r²SCAN+rVV10 run on wurtzite GaN with Li on 8.33% of the cation sites and P on 8.33% of the cation sites, stress-free, one quasi-random Ga40Li4P4N48 cell (remark: not checked against measurements) finished: static dielectric constant perpendicular to c at fixed strain = 10.87, static k value along c at fixed strain = 12.58
RPBE on r²SCAN geometries run on Al3Sc in Pm-3m, vacancy-mediated migration of Ta, Al-site species + V_Al pair, chemical-potential range cut off by elemental precipitation or spontaneous vacancies, stability against other compounds not imposed (remark: the same calculation in r2SCAN missed its lab check; sensitive to the numerical settings; diffusion in real samples may be far faster) finished: Al-rich activation energy for diffusion via equilibrium vacancies = 2.71 eV, Sc-rich activation energy for diffusion via equilibrium vacancies = 2.13 eV
ωB97M-V/C-PCM//B3LYP-D4 run on the aqueous oxidation of the Ge-Si bond of GeH2(SiH3)-SiH3 (a cluster model of SiGe) by HO2⁻, 1 further explicit water, etchant at 1 mol/L, multistep oxidation (remark: this method missed its lab check; with so few waters the separated reactants lie too high, so the etchant seems too reactive; ωB97M-V's barriers for Ge and SiGe are far above those from measured etch rates) finished: Gibbs free energy barrier at 25 °C (largest rise from the reactants or any preceding minimum) = 35.5 kJ/mol, log₁₀(k_TST/s⁻¹) per bond (25 °C, [etchant] = 1 M) = 6.6
HSE06 run on Al7GaN8 in Cm, Co at an interstitial site (Co_i), chemically ordered alloy (remark: a lower state may be missing; less sure for a partly filled d or f shell; the host's gap may be too narrow; this method missed its lab check) finished: (2+/1+) thermodynamic transition level above the valence band edge = 1.29 eV, (2+/1+) thermodynamic transition level below the conduction band edge = 3.94 eV, (1+/0) thermodynamic transition level above the valence band edge = 4.13 eV, (1+/0) thermodynamic transition level below the conduction band edge = 1.10 eV, (0/1-) thermodynamic transition level above the valence band edge = 4.56 eV, (0/1-) thermodynamic transition level below the conduction band edge = 0.67 eV
optB88-vdW//r²SCAN+rVV10 run on bare WC(0001), ending in W, bis(ethylcyclopentadienyl)ruthenium adsorbed on a full inhibitor layer of aniline (bound by aniline → C6H6N* + ½ H2; 3.4 per nm²), supercell area of 0.88 nm² (remark: not checked against measurements; crowded by its periodic images) finished: adsorption energy of the intact molecule, negative when bound = -1.29 eV
CCSD(T)//PBE0-D3(BJ) run on the gas-phase reaction GeCl3(O2CH) → GeHCl3 + CO2 (remark: not checked against measurements) finished: ΔH(298 K) of reaction = -0.6 kJ/mol
r2SCAN run on In-Ga-Zn oxide (amorphous, 2:2:1 metal atomic ratio), O atom (bonded to 2 In and 1 Ga; 3.91 Å from the defect) at interstitial H (charge -1; as a hydroxyl; nearest metals In at 2.6 Å, In at 2.6 Å, In at 2.7 Å, Ga at 2.8 Å and In at 2.8 Å) (remark: not checked against measurements; a learned potential made the glass; it may ionize in a larger cell; metals trap two of the electrons, and in HSE06 such forms are almost never as stable as charge +1; without the cell's charged background, about 0.2 eV higher per unit of positive charge; with the core hole its sign may differ) finished: O 1s XPS binding energy shift (initial-state approximation) referenced to the mean of all O sites in the defect-free film = -0.31 eV, initial-state O 1s core-level binding energy shift relative to the same atom in the defect-free structure = -0.12 eV
HSE06 run on t-ZrO2 (space group P42/nmc) co-doped with 6.25% Y and 3.12% Ge on cation sites plus 1.56% compensating V_O per O site, unstressed, disorder represented by a single Zr29Y2GeO63 quasirandom cell (remark: the same calculation in r2SCAN+rVV10 missed its lab check) finished: ⟨ε^S⟩, static relative permittivity = 35.5, ε_min^S (static, smallest principal value) = 21.4, intermediate principal static dielectric constant at constant strain = 41.1, greatest principal value of the static relative permittivity tensor at zero strain change = 43.9
r²SCAN+rVV10 run on free-standing (101) slab of polar orthorhombic (Pca21) HfO2 with 12 cation layers, bare slab, polar direction along c (remark: not checked against measurements; it may have no barrier to the lower form; only metastable) finished: polar displacement in the middle of the film as a fraction of the bulk value, along the bulk displacement direction = 58 %, magnitude of the cation off-centring relative to the anions, parallel to the surface, at the centre of the film = 0.165 angstrom, polar displacement of cations relative to anions at the film center, toward the positive surface = 0.071 angstrom
ωB97X-D3(BJ) run on reactant complex of the gas-phase oxidative addition Ir(acac)(cod) + HI → IrH(acac)(cod)I, singlet; acac: acetylacetonate, cod: 1,5-cyclooctadiene finished: entropy minus the summed entropies of the isolated reactants, all at 1 bar and 298 K = -144.8 J/(mol K), Hirshfeld fragment charge (first reactant) = 0.18 e
PBEsol ΔSCF on r²SCAN+rVV10 geometries run on bare RuAl(110), C atom (bonded to 3 H and Si; one of 3 alike) of intact adsorbed SiMe3Cl, coverage 1.00 per nm² (remark: its lab check passed, but had no case like this; at best metastable, as a reacted form is lower; the hole is probably overscreened in this small cell; a charge-transfer final state, so the main line may lie higher) finished: C 1s core-level binding energy (CLBE, Fermi-level reference, aligned to one measured peak) = 285.32 eV
ωB97M-V//ωB97X-D3(BJ) run on gaseous RuH, name: ruthenium monohydride (remark: not checked against measurements; a ground state's spin is unsure) finished: adiabatic ionization energy (AIE) = 8.23 eV
r²SCAN+rVV10 run on B2H6 on Mo(110) with one threefold-hollow O per two surface Mo atoms in a (2×1) arrangement, 0.89 intact molecules per nm² (remark: at best metastable, as a reacted form is lower in r2SCAN+rVV10) finished: adsorbate net charge from Bader analysis = 0.03 e, ΔΦ = -0.44 eV
ωB97M-V//ωB97X-D3(BJ) run on gaseous Os(OH)3, name: trihydroxoosmium finished: relative electronic energy of the quartet state (doublet = 0) = 0.43 eV
r²SCAN-D4//ωB97X-D3(BJ) run on the gas-phase dissociative ionization e⁻ + Mo(CO)3(PF3) → Mo(CO)3 + PF3⁺ + 2 e⁻ (remark: not checked against measurements) finished: thermodynamic threshold energy at 0 K = 12.50 eV
r²SCAN+rVV10 run on tetragonal (P42/nmc) ZrO2 with Cr on 6.25% of the cation sites and compensating vacancies on 1.56% of the O sites, stress-free, one quasi-random Zr30Cr2O63 cell finished: effective CN of Cr = 5.4, average bond distance of Cr to its bonded neighbors = 1.982 angstrom, effective CN of Zr = 6.5, average bond distance of Zr to its bonded neighbors = 2.146 angstrom, effective CN of O = 3.2, average bond distance of O to its bonded neighbors = 2.134 angstrom